{"formula": "Ca3Ga4Al2(010) surface", "sg": "C2/m", "case": "4.4 Å film", "xc": "r²SCAN+SOC", "remark": "doubtful: it includes the strain energy of another functional's geometry", "specific surface energy [J/m^2]": 1.0}
{"formula": "FePt2Zn(110) surface", "sg": "P4/mmm", "case": "9.8 Å film", "xc": "HSE", "remark": "doubtful: it includes the strain energy of another functional's geometry", "specific surface energy [J/m^2]": 1.8}
{"formula": "YNiAl2(100) surface", "sg": "Cmmm", "case": "6.2 Å film", "xc": "HSE", "remark": "doubtful: it includes the strain energy of another functional's geometry", "specific surface energy [J/m^2]": 1.6}
{"formula": "ordered Mg0.4Cd0.6S0.2Se0.8(11-20) surface", "sg": "R3m", "case": "6.3 Å film", "xc": "GGA-PBEsol", "specific surface energy [J/m^2]": 0.4}
{"formula": "BaAg3Sb2(110) surface", "sg": "C2/m", "case": "4.4 Å film", "xc": "GGA-PBEsol", "specific surface energy [J/m^2]": 0.7}
{"formula": "V2Mo", "sg": "I4/mmm", "case": "(110) surface, 6.4 Å film", "xc": "mBEEF", "remark": "doubtful: it includes the strain energy of another functional's geometry", "specific surface energy [J/m^2]": 2.8}
{"formula": "TaTi2O6(001) surface", "sg": "P42/mnm", "case": "17.9 Å film", "xc": "SevenNet-l3i5 (machine-learned potential)", "specific surface energy [J/m^2]": 1.1}
{"formula": "MgSc3Ir2(110) surface", "sg": "P4/mmm", "case": "4.4 Å film", "xc": "HSEsol+SOC", "remark": "doubtful: it includes the strain energy of another functional's geometry", "specific surface energy [J/m^2]": 1.5}
{"formula": "Hf3NbC2Si2", "sg": "P3m1", "case": "(11-20) surface, 6.4 Å film", "xc": "optB88-vdW", "remark": "doubtful: it includes the strain energy of another functional's geometry", "specific surface energy [J/m^2]": 2.5}
{"formula": "RbMgAgTe2(100) surface", "sg": "I-4m2", "case": "13.4 Å film", "xc": "GGA-PBEsol", "remark": "doubtful: the cells may differ in a second way, such as a distortion that only some of them made, so their differences needn't come from the stated change", "specific surface energy [J/m^2]": 0.3}
{"formula": "Cs2TiClBr5(100) surface", "sg": "I4mm", "case": "3.7 Å film", "xc": "PET-OMat-S+D3(BJ) (machine-learned potential)", "specific surface energy [J/m^2]": 0.2}
{"formula": "IrRh2Pt", "sg": "R-3m", "case": "(11-20) surface, 4.1 Å film", "xc": "r²SCAN", "specific surface energy [J/m^2]": 2.6}
{"formula": "CoNi2B", "sg": "Cmcm", "case": "(110) surface, 7.8 Å film", "xc": "GGA-PBEsol", "specific surface energy [J/m^2]": 2.8}
{"formula": "ordered Cd0.5Zn0.5S(010) surface", "sg": "Pmc21", "case": "13.8 Å film", "xc": "HSE", "specific surface energy [J/m^2]": 0.4}
{"formula": "Sc2Cu2Bi(101) surface", "sg": "P4/mbm", "case": "5.0 Å film", "xc": "r²SCAN", "specific surface energy [J/m^2]": 1.3}
{"formula": "Zr2BN(001) surface", "sg": "Cmcm", "case": "9.5 Å film", "xc": "BEEF-vdW", "remark": "doubtful: it includes the strain energy of another functional's geometry", "specific surface energy [J/m^2]": 2.5}
{"formula": "ZrCuAl(10-10) surface", "sg": "P-62m", "case": "17.0 Å film", "xc": "HSEsol", "remark": "doubtful: it includes the strain energy of another functional's geometry", "specific surface energy [J/m^2]": 2.3}
{"formula": "NaIBr3(001) surface", "sg": "P-1", "case": "16.1 Å film", "xc": "N12-SX", "remark": "doubtful: it includes the strain energy of another functional's geometry", "specific surface energy [J/m^2]": 0.0}
{"formula": "Fe2Ni5", "sg": "R-3m", "case": "(11-20) surface, 3.7 Å film", "xc": "r²SCAN", "specific surface energy [J/m^2]": 2.4}
{"formula": "Pt2NiAgAl6", "sg": "P3m1", "case": "(11-20) surface, 4.2 Å film", "xc": "r²SCAN", "specific surface energy [J/m^2]": 1.4}
{"formula": "Ru2AlP", "sg": "Cmcm", "case": "(100) surface, 7.7 Å film", "xc": "r²SCAN+rVV10", "specific surface energy [J/m^2]": 2.4}
{"formula": "AlB2As3", "sg": "I-4m2", "case": "(100) surface, 7.1 Å film", "xc": "MACE-MPA-0 (machine-learned potential)", "specific surface energy [J/m^2]": 0.6}
{"formula": "Pt2Cu", "sg": "Pnma", "case": "(001) surface, 8.1 Å film", "xc": "r²SCAN", "specific surface energy [J/m^2]": 1.8}
{"formula": "V4Pt(10-11) surface", "sg": "R-3m", "case": "7.0 Å film", "xc": "GGA-PBEsol", "specific surface energy [J/m^2]": 3.1}
{"formula": "PtNi2Cu5(100) surface", "sg": "I4/mmm", "case": "5.4 Å film", "xc": "r²SCAN", "specific surface energy [J/m^2]": 2.0}
{"formula": "TaRh4Al5(110) surface", "sg": "P4/mmm", "case": "8.3 Å film", "xc": "r²SCAN+SOC", "remark": "doubtful: it includes the strain energy of another functional's geometry", "specific surface energy [J/m^2]": 2.1}
{"formula": "ordered Mg0.25Cd0.75S0.25Te0.75(11-20) surface", "sg": "P3m1", "case": "6.7 Å film", "xc": "HSE", "specific surface energy [J/m^2]": 0.2}
{"formula": "Ta8Sn", "sg": "I4/mmm", "case": "(100) surface, 9.8 Å film", "xc": "GGA-PBEsol", "specific surface energy [J/m^2]": 3.2}
{"formula": "CuGe2P3", "sg": "Cc", "case": "(010) surface, 17.0 Å film", "xc": "GAM", "remark": "doubtful: it includes the strain energy of another functional's geometry", "specific surface energy [J/m^2]": 0.7}
{"formula": "Ni3Sn2(10-11) surface", "sg": "R-3m", "case": "8.8 Å film", "xc": "r²SCAN+rVV10", "remark": "doubtful: it includes the strain energy of another functional's geometry", "specific surface energy [J/m^2]": 1.5}
{"formula": "PtCu3(100) surface", "sg": "I4/mmm", "case": "7.4 Å film", "xc": "WC", "remark": "doubtful: it includes the strain energy of another functional's geometry", "specific surface energy [J/m^2]": 2.2}
{"formula": "ordered InAs0.5Sb0.5(100) surface", "sg": "P4/nmm", "case": "5.7 Å film", "xc": "SevenNet-0 (machine-learned potential)", "specific surface energy [J/m^2]": 0.2}